DFT results

Formula	Symmetry	Case	Theory	Remark	Result
ordered Hf₀.₅Zr₀.₅S₀.₅Se₁.₅	P3m1, no. 156	neutral Se-on-S antisite (Se_S), under +0.75% of biaxial strain in the (0001) plane, 24-atom cell	HSE06@PBE	-	calculated widest DOS gap near the Fermi level EF 1.001 eV; calculated energy separation between the highest filled and lowest empty states 1.001 eV
Al₅InN₆	P31m, no. 157	(10-10) slab, 14.4 Å film	PET-MAD-S 1.6 (machine-learned potential)	-	specific surface energy 2.34 J/m2
8H-SiC	P63mc	P substituting for C (site 2 of 4), 3.12% P	DFT-PBEsol	doubtful	net spin magnetization integrated over the cell 0.251 μB; maximum local spin moment 0.006 μB
GeN₄Si₂	P2₁/m, no. 11	neutral interstitial H atom (Hᵢ), 28-atom cell	DFT-PBEsol	doubtful	net spin magnetization integrated over the cell 0.167 μB; maximum local spin moment 0.019 μB
half-Heusler HfPtGe	F-43m	(110) surface, 8.6 Å film	DFT-PBEsol	-	specific surface energy 2.17 J/m2
AgCsF₃	I4/mcm, no. 140	-	DFT (LDA)	-	DOS within ~0.4 eV of EF 0.246 states/eV per atom
CoMn	P-6m2, no. 187	(11-20) slab, 7.3 Å film	DFT-PBE	doubtful	DOS within ~0.2 eV of EF 2.045 states/eV per atom
ordered Mg₀.₂₅Zn₀.₇₅Se	P-43m, no. 215	-	DFT-PBE	-	volume 24.4 Å3/atom